Computed values

exchange reaction ZrH₃Cl(g) + SiH₄(g) → ZrH₄(g) + SiH₃Cl(g); collision-limit rate theory on PBE0-D3(BJ)//ωB97X-D3(BJ) (remark: not checked against measurements; no saddle was found, and the real rate may be far lower); log10 of an upper bound on the high-pressure-limit rate coefficient in cm³ molecule⁻¹ s⁻¹ at 100 °C: -28.9; log10 of an upper bound on the high-pressure-limit rate coefficient in cm³ molecule⁻¹ s⁻¹ at 200 °C: -24.7; log10 of an upper bound on the high-pressure-limit rate coefficient in cm³ molecule⁻¹ s⁻¹ at 300 °C: -22.0; log10 of an upper bound on the high-pressure-limit rate coefficient in cm³ molecule⁻¹ s⁻¹ at 400 °C: -20.1
oxidative-addition pathway from Rh(acac)(CO) + GeH₄ to RhH(GeH₃)(acac)(CO) in the gas phase, acac: acetylacetonate; collision theory for hard spheres 5 Å across (remark: not checked against measurements; no saddle was found, and the real rate may be far lower; may be far slower at low pressure); log10 of an upper bound on the high-pressure-limit rate coefficient in cm³ molecule⁻¹ s⁻¹ at 100 °C: -9.5; log10 of an upper bound on the high-pressure-limit rate coefficient in cm³ molecule⁻¹ s⁻¹ at 200 °C: -9.5; log10 of an upper bound on the high-pressure-limit rate coefficient in cm³ molecule⁻¹ s⁻¹ at 300 °C: -9.4; log10 of an upper bound on the high-pressure-limit rate coefficient in cm³ molecule⁻¹ s⁻¹ at 400 °C: -9.4
the gas-phase ligand exchange RuCp2 + Al(CH3)3 → Ru(CH3)Cp + Al(CH3)2Cp; collision-limit rate theory on r2SCAN-D4//ωB97X-D3(BJ) (remark: not checked against measurements; no saddle was found, and the real rate may be far lower; one step's saddle wasn't found in DFT); log10 of an upper bound on the high-pressure-limit rate coefficient in cm³ molecule⁻¹ s⁻¹ at 200 °C: -39.2
exchange reaction InHF₂(g) + AlH₃(g) → InH₂F(g) + AlH₂F(g); collision theory for hard spheres 5 Å across (remark: not checked against measurements; no saddle was found, and the real rate may be far lower; the pair may be trapped as a complex); log10 of an upper bound on the high-pressure-limit rate coefficient in cm³ molecule⁻¹ s⁻¹ at 100 °C: -9.4; log10 of an upper bound on the high-pressure-limit rate coefficient in cm³ molecule⁻¹ s⁻¹ at 200 °C: -9.3; log10 of an upper bound on the high-pressure-limit rate coefficient in cm³ molecule⁻¹ s⁻¹ at 300 °C: -9.3; log10 of an upper bound on the high-pressure-limit rate coefficient in cm³ molecule⁻¹ s⁻¹ at 400 °C: -9.2
gas-phase protolysis Al(CH3CH(CH3)O)(CH3)2 + CH3C(O)OH → Al(CH3C(O)O)(CH3)2 + CH3CH(CH3)OH; collision theory for hard spheres 5 Å across (remark: not checked against measurements; no saddle was found, and the real rate may be far lower); log10 of an upper bound on the high-pressure-limit rate coefficient in cm³ molecule⁻¹ s⁻¹ at 100 °C: -9.5; log10 of an upper bound on the high-pressure-limit rate coefficient in cm³ molecule⁻¹ s⁻¹ at 200 °C: -9.4; log10 of an upper bound on the high-pressure-limit rate coefficient in cm³ molecule⁻¹ s⁻¹ at 300 °C: -9.4; log10 of an upper bound on the high-pressure-limit rate coefficient in cm³ molecule⁻¹ s⁻¹ at 400 °C: -9.3
protonolysis reaction Rh(CH₃O)Cl₂(g) + CH₃OH(g) → Rh(CH₃O)₂Cl(g) + HCl(g); collision-limit rate theory on r2SCAN-D4//ωB97X-D3(BJ) (remark: the same calculation in ωB97M-V missed its lab check on rates; no saddle was found, and the real rate may be far lower); log10 of an upper bound on the high-pressure-limit rate coefficient in cm³ molecule⁻¹ s⁻¹ at 100 °C: -13.5; log10 of an upper bound on the high-pressure-limit rate coefficient in cm³ molecule⁻¹ s⁻¹ at 200 °C: -12.8; log10 of an upper bound on the high-pressure-limit rate coefficient in cm³ molecule⁻¹ s⁻¹ at 300 °C: -12.4; log10 of an upper bound on the high-pressure-limit rate coefficient in cm³ molecule⁻¹ s⁻¹ at 400 °C: -12.1
the gas-phase ligand exchange TaH(CH3)3Cl + AlH3 → TaH2(CH3)3 + AlH2Cl; collision-limit rate theory on r2SCAN-D4//ωB97X-D3(BJ) (remark: not checked against measurements; no saddle was found, and the real rate may be far lower; the pair may be trapped as a complex); log10 of an upper bound on the high-pressure-limit rate coefficient in cm³ molecule⁻¹ s⁻¹ at 100 °C: -10.2; log10 of an upper bound on the high-pressure-limit rate coefficient in cm³ molecule⁻¹ s⁻¹ at 200 °C: -9.8; log10 of an upper bound on the high-pressure-limit rate coefficient in cm³ molecule⁻¹ s⁻¹ at 300 °C: -9.6; log10 of an upper bound on the high-pressure-limit rate coefficient in cm³ molecule⁻¹ s⁻¹ at 400 °C: -9.5
gas-phase protolysis Cu(acac)2 + CH3CH(CH3)OH → Cu(CH3CH(CH3)O)(acac) + Hacac, Hacac: acetylacetone (enol), acac: acetylacetonate; collision-limit rate theory on PW6B95-D3(BJ)//ωB97X-D3(BJ) (remark: the same calculation in ωB97M-V missed its lab check on rates; no saddle was found, and the real rate may be far lower); log10 of an upper bound on the high-pressure-limit rate coefficient in cm³ molecule⁻¹ s⁻¹ at 100 °C: -21.9; log10 of an upper bound on the high-pressure-limit rate coefficient in cm³ molecule⁻¹ s⁻¹ at 200 °C: -19.0; log10 of an upper bound on the high-pressure-limit rate coefficient in cm³ molecule⁻¹ s⁻¹ at 300 °C: -17.2; log10 of an upper bound on the high-pressure-limit rate coefficient in cm³ molecule⁻¹ s⁻¹ at 400 °C: -15.9
gas-phase ligand exchange CuI + (CH₃)₂NNH₂ → Cu(CH₃N(CH₃)NH) + HI; collision-limit rate theory on ωB97M-V//ωB97X-D3(BJ) (remark: this method missed its lab check on rates; no saddle was found, and the real rate may be far lower; the pair may be trapped as a complex); log10 of an upper bound on the high-pressure-limit rate coefficient in cm³ molecule⁻¹ s⁻¹ at 100 °C: -33.1; log10 of an upper bound on the high-pressure-limit rate coefficient in cm³ molecule⁻¹ s⁻¹ at 200 °C: -28.1; log10 of an upper bound on the high-pressure-limit rate coefficient in cm³ molecule⁻¹ s⁻¹ at 300 °C: -24.9; log10 of an upper bound on the high-pressure-limit rate coefficient in cm³ molecule⁻¹ s⁻¹ at 400 °C: -22.7
exchange reaction WH₂Cl₃(g) + BH₃(g) → WH₃Cl₂(g) + BH₂Cl(g); collision-limit rate theory on PBE0-D3(BJ)//ωB97X-D3(BJ) (remark: not checked against measurements; no saddle was found, and the real rate may be far lower; a structure keeps a stray imaginary mode; strong spin-orbit coupling is left out); log10 of an upper bound on the high-pressure-limit rate coefficient in cm³ molecule⁻¹ s⁻¹ at 100 °C: -9.9; log10 of an upper bound on the high-pressure-limit rate coefficient in cm³ molecule⁻¹ s⁻¹ at 200 °C: -9.7; log10 of an upper bound on the high-pressure-limit rate coefficient in cm³ molecule⁻¹ s⁻¹ at 300 °C: -9.6; log10 of an upper bound on the high-pressure-limit rate coefficient in cm³ molecule⁻¹ s⁻¹ at 400 °C: -9.5
protonolysis reaction CoCl₂(g) + H₂O₂(g) → Co(OOH)Cl(g) + HCl(g); collision-limit rate theory on PW6B95-D3(BJ)//ωB97X-D3(BJ) (remark: the same calculation in ωB97M-V missed its lab check on rates; no saddle was found, and the real rate may be far lower); log10 of an upper bound on the high-pressure-limit rate coefficient in cm³ molecule⁻¹ s⁻¹ at 100 °C: -15.9; log10 of an upper bound on the high-pressure-limit rate coefficient in cm³ molecule⁻¹ s⁻¹ at 200 °C: -14.4; log10 of an upper bound on the high-pressure-limit rate coefficient in cm³ molecule⁻¹ s⁻¹ at 300 °C: -13.3; log10 of an upper bound on the high-pressure-limit rate coefficient in cm³ molecule⁻¹ s⁻¹ at 400 °C: -12.6
the gas-phase protolysis HfH2Cl2 + H2 → HfH3Cl + HCl; collision-limit rate theory on PBE0-D3(BJ)//ωB97X-D3(BJ) (remark: the same calculation in ωB97M-V missed its lab check on rates; no saddle was found, and the real rate may be far lower); log10 of an upper bound on the high-pressure-limit rate coefficient in cm³ molecule⁻¹ s⁻¹ at 100 °C: -37.2; log10 of an upper bound on the high-pressure-limit rate coefficient in cm³ molecule⁻¹ s⁻¹ at 200 °C: -31.1; log10 of an upper bound on the high-pressure-limit rate coefficient in cm³ molecule⁻¹ s⁻¹ at 300 °C: -27.1; log10 of an upper bound on the high-pressure-limit rate coefficient in cm³ molecule⁻¹ s⁻¹ at 400 °C: -24.3
exchange reaction ScHCl₂(g) + SiH₄(g) → ScH₂Cl(g) + SiH₃Cl(g); collision-limit rate theory on CCSD(T)//ωB97X-D3(BJ) (remark: not checked against measurements; no saddle was found, and the real rate may be far lower); log10 of an upper bound on the high-pressure-limit rate coefficient in cm³ molecule⁻¹ s⁻¹ at 100 °C: -29.3; log10 of an upper bound on the high-pressure-limit rate coefficient in cm³ molecule⁻¹ s⁻¹ at 200 °C: -24.9; log10 of an upper bound on the high-pressure-limit rate coefficient in cm³ molecule⁻¹ s⁻¹ at 300 °C: -22.0; log10 of an upper bound on the high-pressure-limit rate coefficient in cm³ molecule⁻¹ s⁻¹ at 400 °C: -20.0
exchange reaction YCl₃(g) + Zn(C₂H₅)₂(g) → Y(C₂H₅)Cl₂(g) + Zn(C₂H₅)Cl(g); collision-limit rate theory on ωB97M-V//ωB97X-D3(BJ) (remark: not checked against measurements; no saddle was found, and the real rate may be far lower); log10 of an upper bound on the high-pressure-limit rate coefficient in cm³ molecule⁻¹ s⁻¹ at 100 °C: -17.7; log10 of an upper bound on the high-pressure-limit rate coefficient in cm³ molecule⁻¹ s⁻¹ at 200 °C: -15.9; log10 of an upper bound on the high-pressure-limit rate coefficient in cm³ molecule⁻¹ s⁻¹ at 300 °C: -14.6; log10 of an upper bound on the high-pressure-limit rate coefficient in cm³ molecule⁻¹ s⁻¹ at 400 °C: -13.7
exchange reaction ZrH₃F(g) + SiH₄(g) → ZrH₄(g) + SiH₃F(g); collision-limit rate theory on ωB97M-V//ωB97X-D3(BJ) (remark: not checked against measurements; no saddle was found, and the real rate may be far lower); log10 of an upper bound on the high-pressure-limit rate coefficient in cm³ molecule⁻¹ s⁻¹ at 100 °C: -27.1; log10 of an upper bound on the high-pressure-limit rate coefficient in cm³ molecule⁻¹ s⁻¹ at 200 °C: -23.3; log10 of an upper bound on the high-pressure-limit rate coefficient in cm³ molecule⁻¹ s⁻¹ at 300 °C: -20.8; log10 of an upper bound on the high-pressure-limit rate coefficient in cm³ molecule⁻¹ s⁻¹ at 400 °C: -19.1